{"compound": "F-terminated amorphous HfO2 (6.7 F nm⁻²)", "system": "surface Hf atom (bonded to 6 O, and to Cl of the adsorbate; 3.9 Å below the adsorbate-free surface's top heavy atom) beside intact adsorbed ZrCl4, areal coverage of 0.84 per square nanometer", "method": "r2SCAN on r2SCAN+rVV10 geometries", "remark": "one small patch, and a learned potential made the glass; the surface is metastable, as it has a lower form; a bond of the surface opens", "ground-state Bader charge of Hf [e]": 2.63, "QTAIM charge of Hf in the presence of the core hole, including the hole's charge [e]": 2.75}
{"compound": "bare (110) surface of rutile SnO2", "system": "ligand transfer O* + TiF4 → O-TiF3* + F*, which hands F to a top Sn atom (originally bonded to 5 O), 1.29 nm² supercell", "method": "RPBE//r2SCAN+rVV10", "remark": "not checked against measurements; a higher saddle may lie on the way; sensitive to the slab's thickness; the saddle may be that of another motion", "E(TS) − E(adsorbed state) [eV]": 0.12, "transition-state energy vs. reactants at infinite separation [eV]": -0.75, "reverse barrier [eV]": -0.09, "overall barrier (largest rise from any state to a later one) [eV]": 0.21}
{"compound": "H-terminated Si(100)-(2×1) with one H per dimer atom", "system": "reaction Si-H* + Cu(acac)2 → Si-Cu(acac)* + Hacac (ligand exchange on a hydrogen-ended surface), 1.18 nm² supercell", "method": "rev-vdW-DF2//r2SCAN+rVV10", "remark": "not checked against measurements; its electronic state is in doubt", "ΔE_rxn from the separated reactants to the separated products, at the most favourable site found [eV]": 0.05}
{"compound": "amorphous In-Zn oxide (In:Zn = 5:1)", "system": "O atom (of a hydroxyl; neighbours Zn at 1.98 Å (which has 4 O), Zn at 2.12 Å (5 O), In at 2.21 Å (6 O); H at 1.026 Å; 1.03 Å from the defect) at interstitial H (charge +1; as a hydroxyl; nearest metals Zn at 2.5 Å, Zn at 2.5 Å, In at 2.7 Å, In at 2.7 Å and In at 2.8 Å)", "method": "LAK with a full core hole on r2SCAN geometries", "remark": "such values missed their lab check; a learned potential made the glass", "ΔE_onset (O K-edge XAS, relative to the same atom without the defect) [eV]": 2.23, "centre-of-gravity shift of the O K-edge absorption spectrum with respect to the same atom in the defect-free cell [eV]": 1.45}
{"compound": "SiH2CH3 adsorbed on Si-terminated NbSi2(10-12) precovered with 7.8 CH3 per nm²", "system": "1.53 nm² cell", "method": "rev-vdW-DF2", "remark": "the surface itself rearranges; the layer rearranges into a higher form than its reference, and a lower one may exist; an adsorbed state may be short-lived; may include a further rebuilding of the surface", "q_Bader(ads) [e]": -0.51, "ΔWF on adsorption [eV]": -0.06, "maximum harmonic vibrational wavenumber of the adsorbate [cm⁻¹]": 3050}
{"compound": "cubic CoSi", "space_group": "P213", "system": "Br in an interstitial position (Br_i), bromine in its most stable position, adjacent to 3 Co and 3 Si, off-site displacement of host Co, uptake from HBr with H2 evolution", "method": "PBEsol on rescaled r2SCAN geometries", "remark": "not checked against measurements; the small cell strains the interstitial, raising its energy", "dissolution energy neglecting zero-point vibrations [eV]": 10.76, "dissolution energy with r2SCAN zero-point correction [eV]": 10.78}
{"compound": "MoOCl4* → MoCl4* + O* on the Si-terminated Mo3Si(110) surface with 5.9 CH3/nm² preadsorbed", "system": "supercell area of 1.35 nm²", "method": "harmonic transition-state theory on optB88-vdW//rev-vdW-DF2", "remark": "the same calculation in rev-vdW-DF2 missed its lab check on clean surfaces' barriers; the layer rearranges into a higher form than its reference, and a lower one may exist; may be too fast, as any rise to the separated fragments isn't counted", "base-10 logarithm of the forward reaction rate constant in s⁻¹ at 200 °C": 5.0, "base-10 logarithm of the forward reaction rate constant in s⁻¹ at 300 °C": 6.3, "base-10 logarithm of the forward reaction rate constant in s⁻¹ at 400 °C": 7.2, "log₁₀ of the reaction probability per gas-surface collision at 300 °C, without blocking by the layer": 0.0}
{"compound": "amorphous Si2N2O with 1.7 NH2, 3.4 OH and 3.4 NH per nm²", "system": "reaction NH2* + N2H4 → NHNH2* + NH3 (surface group's replacement), cell area 1.18 nm²", "method": "RPBE//r2SCAN+rVV10", "remark": "not checked against measurements; one patch of a glass that a learned potential made", "E_ads before reaction (negative = bound) [eV]": -0.18, "energy of the separated products relative to the separated reactants for the best site identified [eV]": -0.08}
{"compound": "tetragonal TiSrO3", "system": "Cu substituting for Ti (Cu_Ti), net magnetization 1 μB (q = +2), 0 μB (q = +1)", "method": "HISS", "remark": "a lower electronic state was found; depends on the cell's size; may include a distortion of the host itself; such values missed their lab check", "free-to-bound emission linewidth at 0 K (electron capture in charge state +2) [eV]": 0.56}
{"compound": "amorphous indium-zinc oxide (2:1 In:Zn)", "system": "O atom (bonded to 2 In and 2 Zn; 2.89 Å from the defect) at an O vacancy holding one H (charge -1; as H on metal; the missing O was bonded to 2 In and 1 Zn; nearest metals In at 1.4 Å, In at 2.0 Å, Zn at 3.1 Å, Zn at 3.2 Å and In at 3.7 Å)", "method": "r2SCAN", "remark": "such values missed their lab check; a learned potential made the glass; metals trap two of the electrons, and in HSE06 such forms are almost never as stable as charge +1; includes a lasting rearrangement of the glass", "¹⁷O quadrupole coupling constant (C_Q) [MHz]": 2.37, "EFG asymmetry parameter η": 0.71}
{"compound": "amorphous indium-zinc oxide (1:1 In:Zn)", "system": "O atom (neighbours Zn at 2.03 Å (which has 4 O), In at 2.10 Å (5 O), Zn at 2.10 Å (4 O), In at 2.20 Å (5 O)), quenched sample no. 7, free of defects, convolved with a 1 eV broadening function, energies calibrated on the observed peak of ZnO", "method": "r2SCAN with a full core hole", "remark": "such values missed their lab check; a learned potential made the glass", "E_onset (O K-edge, σ = 0.25 Mb) [eV]": 531.51, "O K-edge XAS centroid (528–548 eV) [eV]": 538.55, "energy position of peak 1 of 4 in the O K-edge X-ray absorption near-edge structure [eV]": 533.8, "position of the 2nd of 4 oxygen K-edge absorption peaks [eV]": 535.5, "position of the 3rd of 4 oxygen K-edge X-ray absorption peaks [eV]": 539.8, "O K-edge XAS peak position (4th of 4 peaks) [eV]": 545.3}
{"compound": "H-terminated Ge(100)-(2×1) (one H per dimer atom)", "system": "C atom (in C2H5Zn; bonded to 3 H and C) of the adsorbed product of the step Ge-H* + ZnEt2 → Ge-ZnEt* + C2H6, areal coverage of 0.78 per square nanometer", "method": "PBEsol ΔSCF on r2SCAN+rVV10 geometries", "remark": "its lab check passed, but had no case like this; the product may have lower forms", "E_B(C 1s) (adsorbate-free surface E_vac = 0, calibrated to one experimental line) [eV]": 289.25}
{"compound": "tetragonal ordered In0.5Al0.5P", "space_group": "P-4m2", "system": "Ni in an interstitial position (Ni_i), at the chemical-potential limit giving the lowest formation energy, Δμ(Ni) = -0.47 eV (elemental reference)", "method": "r2SCAN with HSE06 band edges", "remark": "a lower state may be missing; not checked against measurements", "defect formation energy ΔH_D,q (q = +2, E_F = E_V) [eV]": 0.73, "defect formation energy ΔH_D,q (q = +1, E_F = E_V) [eV]": 0.85, "defect formation energy ΔH_D,q (q = 0, E_F = E_V) [eV]": 1.55, "formation energy with the Fermi level at midgap [eV]": 1.55}
{"compound": "shorted capacitor of wurtzite Al0.67Sc0.33N (0001) on Pt(111) and under Hf-ended HfN(111)", "system": "8 cation planes thick, ordered alloy with zigzag chains of the rarer cation, fcc Pt and rock-salt HfN strained to fit the film, abrupt single-domain model, at the top electrode", "method": "TASK on r2SCAN+rVV10 geometries", "remark": "the same calculation in r2SCAN+rVV10 missed its lab check; includes any change in the interface's bonding", "n-type SBH difference between polarization states (away from minus toward the electrode) [eV]": 0.55}
{"compound": "CH2CH* → CH2* + CH* on D0₂₃ ZrAl3(110) (Al-terminated)", "method": "harmonic transition-state theory on rev-vdW-DF2", "remark": "this method missed its lab check on barriers", "base-10 logarithm of the forward reaction rate constant in s⁻¹ at 200 °C": 1.6, "base-10 logarithm of the forward reaction rate constant in s⁻¹ at 300 °C": 3.6, "base-10 logarithm of the forward reaction rate constant in s⁻¹ at 400 °C": 5.0, "300 °C reverse rate constant per site at unit coverages, log10(k/s⁻¹)": -1.3}
{"compound": "hexagonal La2O3", "space_group": "P-3m1", "system": "Al on La's site next to N on O's site, charge -1, at a 4-fold site of O, C1 but nearly Cs symmetry, local vibrational mode: the 2nd highest of 4, mainly a stretch of O-Al", "method": "r2SCAN", "remark": "its lab check passed, but had no case like this", "harmonic wavenumber shift Δν for ¹⁸O-for-¹⁶O substitution at one oxygen atom 1.82 Å from the defect's aluminum [cm⁻¹]": -18.6}